Calculated properties

| Crystal | Space group | Theory | Calculated band-gap energy (incl. SOC) [eV] | lab value |
|---|---|---|---|---|
| monoclinic Nb2SnC | C2/m, no. 12 | r²SCAN | 0.00 | Nb2SnC (P63/mmc): band gap = 0 eV (a metal, no gap) |